At the rev-vdW-DF2 level, MoCl4 on Mo(321) with 10.8 preadsorbed O atoms per nm² (simulation cell of 1.11 nm² in the surface plane) (remark: the layer rearranges into a higher form than its reference, and a lower one may exist; it may split as it lands) shows a q_Bader(ads) of -0.98 e, a change in surface work function after adsorption of 0.24 eV and a top harmonic vibrational frequency of the adsorbed species of 365 cm-1.
At the r²SCAN on r²SCAN+rVV10 geometries level, the reaction Ge-Ge + H2 → Ge-H + H-Ge of one molecule with one Ge-Ge bond in amorphous GeSe (at one 2.7 Å bond picked for a low transition state, with the attacked Ge bonded to 3 Se and 1 Ge, and the leaving Ge to 2 Se and 2 Ge at angles of 101°, 113° and 127° to the bond) (remark: barely checked against measurements; a learned potential made the glass; other bonds change too; probably about 0.2 eV too low, to judge by coupled cluster on molecules) shows a transition-state energy relative to the gas-phase molecule and pristine glass of 0.96 eV and an E_act with respect to the molecule's most favorable state next to the bond of 0.41 eV.
At the LC-ωPBE-D3(BJ)/SMD//B3LYP-D4 level, the breaking of the Zr-O bond in a cluster model of ZrO2, Zr(OH)3-OZr(OH)3, on reaction with OH⁻ in the aqueous phase (microsolvated by 6 additional H2O, c(etchant) = 1 mol/L, bond hydrolysis) (remark: this method missed its lab check; the change with temperature is unreliable; the metal has fewer neighbors than in many solids, so may react far more easily than its film; the metal may hold too few waters; ωB97M-V's barriers on metals are below measured ones; forms with a further bridge, which can be much lower, were left out) shows a lg(k/s⁻¹) per bond from Eyring theory at 80 °C and c(etchant) = 1 mol/L of 6.4.
According to harmonic transition-state theory on rev-vdW-DF2, the reaction Al(CH3)2Cl* → Al(CH3)2* + Cl* on Al-terminated θ-CuAl2(001) precovered with 3.8 (Cp) per nm² (simulation cell of 1.83 nm² in the surface plane) (remark: this method missed its lab check on clean surfaces' barriers; the barrier may be far too high, as the path may not begin at the reactant's lowest pose; the surface itself rearranges; the layer rearranges into a higher form than its reference, and a lower one may exist; the search may have missed a lower arrangement of the layer; any barrier to entering the layer is left out; only an estimate, as no saddle converged; may be too fast, as any rise to the separated fragments isn't counted) has a log₁₀ of the reaction probability per gas-surface collision at 300 °C, without blocking by the layer of -7.9.
According to r²SCAN with half a core hole, an O atom (neighbours Zn at 2.09 Å (which has 4 O), In at 2.17 Å (6 O), In at 2.26 Å (6 O), In at 2.27 Å (6 O), Zn at 2.34 Å (4 O)) in a-In-Zn-O (cation ratio In:Zn = 1:3) (quench 7, defect-free, rearranged to lower energy, 1 eV broadening, energies calibrated to expt. ZnO peak) (remark: such values missed their lab check; a learned potential made the glass) has an oxygen K-edge XAS onset (0.25 Mb cross-section threshold) of 531.40 eV, an O K-edge XAS centroid (528–548 eV) of 538.35 eV, a photon energy of the 1st of 3 absorption maxima at the oxygen K edge of 533.1 eV, an E_peak (O K-edge XAS, 2nd of 3 peaks) of 537.6 eV and an energy position of peak 3 of 3 in the O K-edge absorption spectrum of 547.2 eV.
At the r²SCAN ΔSCF on r²SCAN+rVV10 geometries level, a Cl atom (bonded to Ta; 4.2 Å above the adsorbate-free surface's top heavy atom) of intact adsorbed TaCl5 on pristine anatase TiO2(101) (coverage = 0.86/nm2) (remark: not checked against measurements) shows a core-level Cl 2p3/2 binding-energy shift relative to Cl bonded to Ta in gaseous TaCl5, a mean over 5 such atoms of -2.14 eV, a ΔEIS(Cl 2p3/2) relative to Cl bonded to Ta in gaseous TaCl5, averaged over 5 such Cl atoms of -0.93 eV and a core-hole screening (final-state) term of the Cl 2p3/2 shift relative to Cl bonded to Ta in gaseous TaCl5, a 5-atom average of -1.21 eV.
According to optB88-vdW//rev-vdW-DF2, an N,N'-dimethylacetamidinate (Me-amd) overlayer on the Al-terminated Ni2Al3(10-11) surface (1.21 nm² cell, Me-amd: N,N'-dimethylacetamidinate) (remark: not checked against measurements; a forced packing, past saturation) has an integral formation energy per adsorbate at 5.0 nm⁻² coverage, vs. CH4(g), NH3(g) and H2(g) of 3.51 eV.
According to r²SCAN+rVV10 on rescaled rev-vdW-DF2 geometries, Zr substituting for one Si atom in the top layer of the Co/Si-terminated CoSi(100) surface (remark: the same calculation in rev-vdW-DF2 missed its lab check on pure metals; the slab may have a lower magnetic state; the clean slab may be magnetic) has a formation energy of substitutional Zr on the Si site (referenced to the elemental solids) of 0.04 eV.
According to HSE06-D3(BJ)//r²SCAN+rVV10, the etch step (*Si)3CH + I(g) → (*Si)3C• + HI(g) (I• taking H) on monolayer-H-covered 4H-SiC(000-1), one H per top-layer C atom (lateral cell area of 0.98 nm²) (remark: not checked against measurements; its electronic state is in doubt; on the hexagonally stacked one of this polytype's two terraces; the gas has taken charge in one state, which semilocal DFT tends to put too low; without the halogen atom's spin-orbit coupling) has an energy of adsorption before the reaction step (negative if bound) of -0.54 eV.
At the r²SCAN level, an O atom (bonded to 4 In at 2.10 to 2.20 Å) in a-In-Ga-O (cation ratio In:Ga = 3:1) (no defects, quench #7) (remark: such values missed their lab check; a learned potential made the glass) shows a ¹⁷O QCC (C_Q) of 1.65 MHz and an electric field gradient asymmetry parameter of 0.74.
According to RPBE//rev-vdW-DF2, SiH3CH3 adsorbed on Si-terminated MnP-type RhSi(011) (axes b < a < c) precovered with 8.8 CH3 per nm² (simulation cell of 1.58 nm² in the surface plane) (remark: the same calculation in rev-vdW-DF2 missed its lab check on clean surfaces; the layer rearranges into a lower form than its reference; the search may have missed a lower arrangement of the layer) has an adsorbate binding energy (negative = attractive) of 0.12 eV.
At the r²SCAN+rVV10 level, the reaction Mg* + 2 HCl(g) + NMe3(g) → Mg vacancy holding 2 H + MgCl2(NMe3)(g) at a top Mg atom (originally bonded to 5 O) on unpassivated MgO(100) surface (lateral cell area of 1.41 nm²) (remark: not checked against measurements) shows a net reaction energy per atom removed of -0.35 eV.
At the rev-vdW-DF2 level, the band of the Mo-Cl stretch of Cl bonded to Mo (one mode per cell) at the reacting site after the step MoO2Cl2 → MoO2Cl* + Cl* on pristine Ir(111) (lateral cell size 1.0 nm²) (remark: not checked against measurements; the product may have lower forms) shows an IR intensity per cell with the field normal to the surface of 41 km/mol.
According to PBEsol ΔSCF on r²SCAN+rVV10 geometries, a Cl atom (bonded to 3 Pt of the surface) of reacted HCl (split into Cl (on Pt) and H (on Pt)) on bare Pt(111) (coverage 0.94 per nm²) (remark: not checked against measurements; other products may be lower) has a Cl 2p3/2 binding energy shift relative to Cl bonded to H in gas-phase HCl (work function of the adsorbate-free surface added) of -2.96 eV.
At the r²SCAN+rVV10 with HSE06 band edges level, an iridium-on-bismuth substitution in rhombohedral bismuth selenide [No. 166] (remark: spin-orbit coupling matters here, and is left out; less sure for a partly filled d or f shell; a charge may not be stable; this method missed its lab check) shows an ε(0/+) − Ev of 0.07 eV and an Ec − ε(0/+) of 0.74 eV.
At the LDA on r²SCAN+rVV10 geometries level, a shorted capacitor of polar (Pca21) HfO2 (001) between Nb-ended NbN(111) electrodes (8 cation planes thick, rock-salt NbN strained to fit the film, abrupt single-domain model, polarization counted from cubic fluorite) (remark: the same calculation in r2SCAN+rVV10 missed its lab check; includes any change in the interface's bonding) shows a switching-induced shift of the electron injection barrier (P away from minus toward the electrode) of -0.81 eV.